{"formula": "ZnO", "case": "vanadium dopant on a Zn site, [defect] = 1×10²⁰ cm⁻³, q = +3, ignoring scattering from mobile carriers", "xc": "r2SCAN + T-matrix and Boltzmann transport", "remark": "this method missed its lab check on dopants that give free carriers", "mean rate of pure mass-difference scattering of phonons by defects at 1.5 THz [ns⁻¹]": 0.045, "mean rate of pure mass-difference scattering of phonons by defects at 2 THz [ns⁻¹]": 0.16, "mean rate of pure mass-difference scattering of phonons by defects at 3 THz [ns⁻¹]": 2.1, "mean rate of pure mass-difference scattering of phonons by defects at 4 THz [ns⁻¹]": 4.2}